Calculated properties

1. an O vacancy near the interface of amorphous SiO2 on β-Ga2O3(-201), 1.3 Å into the amorphous SiO2 from interface 2, at a site bonded to 2 Si: HSE06 (remark: one site in one model; a metastable level; this method missed its lab check) Fermi level above the amorphous SiO2 VBM at which charge states +1 and 0 have equal formation energy 3.24 eV, E_C − E_t (+1/0, a-SiO2) 4.23 eV
2. C54 TiSi2 with Mg substituted on Ti sites at the (131) twin boundary, substituting on the most compressed Ti site, one solute atom per 0.73 nm², with a the shortest axis and c the longest: r2SCAN (remark: not checked against measurements) segregation energy relative to a substitutional site in bulk TiSi2 (negative = favorable segregation) 0.16 eV
3. GaAlAs2 in the P-4m2 structure with 1.56% substitution of As by C (3.4×10²⁰ cm⁻³), ordered alloy, periodic array of neutral dopants, at the undoped r2SCAN lattice, no spin-orbit coupling: LAK on r2SCAN geometries (remark: not checked against measurements) zone-folding-corrected Fermi velocity ratio v_F(doped)/v_F(undoped band) 0.98, spectral weight of the band crossing E_F after unfolding 98 %, fraction of the band's weight on carbon at the Fermi surface 0.9 %, projection of the pristine host band onto the atom the dopant replaces, at the Fermi surface 1.2 %
4. bare Al(111), reaction AlCl3 → AlCl2* + Cl* (dissociative adsorption), 1.10 nm² cell: transition-state theory on rev-vdW-DF2//r2SCAN+rVV10 (remark: r2SCAN+rVV10 missed its lab check on barriers) log10[k(100 °C)/s⁻¹], starting from the adsorbed state 8.2, log10[k(200 °C)/s⁻¹], starting from the adsorbed state 9.3, log10[k(300 °C)/s⁻¹], starting from the adsorbed state 10.0, log10[k(400 °C)/s⁻¹], starting from the adsorbed state 10.5
5. non-crystalline Ga-Zn oxide of metal composition Ga:Zn = 5:1, O atom (bonded to 3 Ga; 3.35 Å from the defect) at interstitial H (charge +1; as a hydroxyl; nearest metals Ga at 2.4 Å, Ga at 2.5 Å, Ga at 2.9 Å, Ga at 3.1 Å and Zn at 3.3 Å): r2SCAN (remark: such values missed their lab check; a learned potential made the glass; the sign means little, as η is near 1) nuclear quadrupole coupling constant C_Q of ¹⁷O 4.24 MHz, electric field gradient asymmetry parameter 0.90
6. free-standing Hf0.5Zr0.5O2 slab (parent phase: monoclinic P21/c, orientation: (-111), cation layers: 6), Hf and Zr in alternate planes, bare, doped with 2 In for Hf and 1 O vacancy per 44 Å² cell, dopants in the second cation layer: one-shot HSE06 on r2SCAN+rVV10 orbitals and geometries (remark: not checked against measurements; includes a move of the O vacancy to the surface) solution energy per indium atom from bixbyite In2O3, releasing monoclinic HfO2 0.721 eV per In
7. bare β-phase Si3N4 (0001) surface, reaction WF5* → WF4* + F* (further dissociation; following WF6 → WF5* + F*; the grafted W is bonded to three N of the surface), 1.50 nm² cell: rev-vdW-DF2//r2SCAN+rVV10 (remark: not checked against measurements; the starting surface has a lower form) E_a 0.64 eV, activation energy for the back reaction 2.55 eV
8. amorphous In-Ga-Zn-O (In:Ga:Zn = 5:1:3), O atom (bonded to 1 In, 1 Ga and 1 Zn at 1.83 to 2.13 Å), defect-free, quenched sample 5: r2SCAN (remark: such values missed their lab check; a learned potential made the glass) nuclear quadrupole coupling constant C_Q of ¹⁷O 4.34 MHz, electric field gradient asymmetry parameter 0.52
9. the reaction Si3H8* → SiH3SiHSiH3* + H* on Si-terminated tetragonal MoSi2(112) precovered with 14.5 F per nm², 1.24 nm² cell: harmonic transition-state theory on rev-vdW-DF2 (remark: this method missed its lab check on clean surfaces' barriers; the layer has a lower arrangement that the search missed; the surface itself rearranges; counts from the reactant's rearranged layer; may include a further rebuilding of the surface) log₁₀ of the reaction probability per gas-surface collision at 300 °C, without blocking by the layer -11.1
10. otherwise H-covered 4H-SiC(11-20), reaction AlCl3(g) → AlCl2* + Cl* (dissociative adsorption; AlCl2 goes to the C atom and Cl to the Si atom) at two bonded surface atoms (bare Si and bare C), 1.07 nm² cell: r2SCAN+rVV10 (remark: this method missed its lab check on barriers; a higher saddle may lie on the way; the saddle covers only a later part of the step; the saddle covers only part of the step) backward energy barrier 0.07 eV
11. hexagonal lanthanum oxide, yttrium at the lanthanum position complexed with aluminum at the lanthanum position, charge +1, spin 1/2, about C1 symmetry, nucleus: La with 7 O at 2.37 to 2.87 Å, 2.58 Å from the atom with the most spin: r2SCAN on HSE06 geometries (remark: a lower, rearranged state exists; the isotropic part lacks core polarization) ¹³⁹La isotropic hyperfine coupling constant -17.7 MHz, anisotropic ¹³⁹La hyperfine coupling constant b (A∥ = a + 2b) -1.47 MHz
12. reaction Ru(acac)2* → Ru(CH3C(O)CHC(CH2)O)(acac)* + H* on Al/Ru-terminated RuAl(110), acac: acetylacetonate: r2SCAN+rVV10//rev-vdW-DF2 (remark: this method puts whole depositions too far uphill; the slab's lower magnetic state isn't used) reaction energy for separately adsorbed reactants and products -0.18 eV
13. association complex formed by RhCl(CO)2 and Ga(CH3)3 in the gas phase before they exchange ligands to yield Rh(CH3)(CO)2 and Ga(CH3)2Cl, singlet: ωB97X-D3(BJ) r_Ga–Cl (bond formed during the reaction) 3.42 Å, Ga-Cl MBO (bond formed on reaction) 0.00
14. Ba- and W-codoped o-HfO2 (Pca2₁), Ba at 3.12% and W at 3.12% of the cation sublattice, stress-free, one quasi-random Hf30BaWO64 cell: HSE06 ε_r^S (static, mean) 23.5, static dielectric constant along the long a axis at fixed strain 19.9, ε_b at fixed strain (static) 26.0, ε_33^S (static, polar axis c) 24.7
15. the gas-phase protolysis MgCp2 + CH3OH → Mg(CH3O)Cp + CpH: PBE0-D3(BJ)//ωB97X-D3(BJ) Δ_rH(298 K) 44.7 kJ/mol
16. monoclinic hafnium oxide (P21/c), sulfur at the oxygen position complexed with aluminum at the hafnium position, charge 0, spin 1/2, on the O site with 3 Hf at a mean 2.08 Å, about C1 symmetry, nucleus: Hf with 6 O at 2.04 to 2.24 Å and 1 S at 2.71 Å, 2.71 Å from the atom with the most spin: DD-PBE0 on HSE06 geometries (remark: this charge is never the stable one) site spin magnetisation (Voronoi-cell integration) 0.060 electrons